* ZrTiCu2 in P4mm: EAM (force field) volume 15.3 A^3/atom
* 2H-WSe2 in P63/mmc, -2.4% uniaxial strain along [0001]: GFN1-xTB (tight binding) E_strained − E_unstrained 2.987 meV/atom, uniaxial stress σ (positive in tension) -2.289 GPa
* TaNbN2 in P2/m: DFT (PBE) electronic density of states near the Fermi level (within about 0.4 eV) 0.420 states/eV per atom
* Fe20Zn2AlC6 in Fm-3m, #225: DFT (PBE) total magnetic moment per atom 1.30 μ_B/atom
* LaYO3 in P2_1/m, #11: DFT (PBE) lattice constant a 5.986 Å, lattice parameter b 3.787 Å, unit-cell edge length c 6.690 Å, calculated density 6.040 g cm⁻³, mean NN distance 2.295 Å, β (conventional cell) 90.88 degrees
* TiO2 in P6_222, #180: DFT (PBE) softest optical mode frequency at q = 0 (negative if unstable) 23.99 cm-1, average high-frequency dielectric constant 3.643; vs expt.: TiO2 (rutile, P42/mnm): electronic permittivity = 7.37 (weighted mean over directions)
* Pb2SnHf3O9 in P-3m1, #164: RPBE (remark: doubtful: it includes the strain energy of another functional's geometry) formation energy per atom -2.36 eV/atom
* γ′-Fe4C in Pm-3m: PET-OMat-S (machine-learned potential) K0 200 GPa
* GeSb2Se4 in I-4m2, #119: rev-vdW-DF2 formation energy per atom -0.16 eV/atom
* BiSbI6, 2D sheet, uniaxial ε = +2% along the shortest lattice translation: DFT (LDA) (remark: doubtful) hole effective mass (harmonic mean over directions) 3.016 m_e
* NbRu2Al in P4/mmm, #123, shear strain of +4.5% between the [110] and [001] directions: DFT (LDA) softest optical mode frequency at q = 0 (negative if unstable) 160.2 cm-1
* half-Heusler HfNiSi, +2.25% uniaxial strain parallel to [001]: optB86b-vdW computed smallest valence-to-conduction band gap at the same k-point 1.034 eV
* AlZn in P4/mmm: DFT (r2SCAN) formation energy per atom 0.12 eV/atom
* ordered ZnS0.5Se0.5 in P-4m2, #115, +3% biaxial strain parallel to (001): Stillinger-Weber (force field) E_strained − E_unstrained 11.85 meV/atom, mean biaxial stress (tension positive) 2.919 GPa
* CuPt-type In0.5Ga0.5As: SCAN volume 25.5 A^3/atom
* TaW2Cr2 in I4/mmm, #139: MACE-MPA-0 (machine-learned potential) volume 14.9 A^3/atom
* TiV4Si3 in I4/mcm, #140, +1.5% biaxial strain parallel to (001): SevenNet-0 (machine-learned potential) E_strained − E_unstrained 5.915 meV/atom, mean biaxial stress (tension positive) 4.554 GPa
* SnSiO4 in C2, +1.5% biaxial strain in the (100) plane: DFT (PBE) hole effective mass (harmonic mean over directions) 1.889 m_e, E_strained − E_unstrained 1.006 meV/atom, mean biaxial stress (tension positive) 0.832 GPa
* CaMgF4 in Cmmm, #65, +3.6% uniaxial strain parallel to [100]: DFT (PBE) (remark: without LO-TO splitting) maximum zone-center phonon frequency (no LO-TO splitting) 445 cm-1
* CuSnO2 in Imma, #74: DFT (PBE) (remark: not the ground state) electronic density of states near the Fermi level (within about 0.2 eV) 0.363 states/eV per atom, spin polarization near EF 13.52 %, largest atomic spin magnetic moment 0.427 μ_B
* Ga5AlAs6 in Pm, #6: GFN1-xTB (tight binding) volume 23.7 A^3/atom
* Mg4CdO5 in Immm: DFT (LDA) hole effective mass (harmonic mean over directions) 1.700 m_e
* Ag2PbGeTe4 in Ama2, -0.8% biaxial strain in the (001) plane: DFT (r2SCAN) average electron effective mass 0.79 m_e
* Nb5CrSn5 in Immm, #71: DFT (PBE) formation energy per atom -0.03 eV/atom
* B3 AlAs, -1.5% biaxial strain parallel to (001): GW (G0W0 from LDA) computed VBM–CBM gap 1.80 eV; vs expt.: unstrained AlAs (F-43m): band gap = 2.16 eV (approximate)
* LiMnSb2 in P4/nmm, on the lattice of MgMnSb2: DFT (PBEsol) mean NN distance 2.834 Å, mean bond length between the Li site and its 12 nearest neighbours 3.165 Å
* RhCoPtAl3 in P4mm, #99: DFT (PBEsol) electronic density of states near the Fermi level (within about 0.2 eV) 0.448 states/eV per atom, spin polarization near EF 14.58 %, largest atomic spin magnetic moment 0.600 μ_B
* RhCo in P-6m2, #187: DFT (PBE) softest optical mode frequency at q = 0 (negative if unstable) 148.8 cm-1
* rutile HfO2 in P42/mnm: CHGNet 0.3.0 (machine-learned potential) softest optical mode frequency at q = 0 (negative if unstable) 81.28 cm-1
* ordered Sn0.25Ge0.75Se0.75Te0.25 in Pm, #6, +0.75% uniaxial strain parallel to [010]: DFT (LDA) computed VBM–CBM gap 0.45 eV
* ordered Hg0.5Zn0.5Se0.5Te0.5 in R3m, #160, -3% biaxial strain parallel to (10-10), zero out-of-plane strain: Stillinger-Weber (force field) E_strained − E_unstrained 20.88 meV/atom, mean biaxial stress (tension positive) -4.234 GPa
* fluorite CdF2, pressure: 8 GPa: DFT (r2SCAN) average electron effective mass 0.40 m_e; vs expt.: CdF2 (Fm-3m) at ambient pressure: electron mass = 0.4 m_e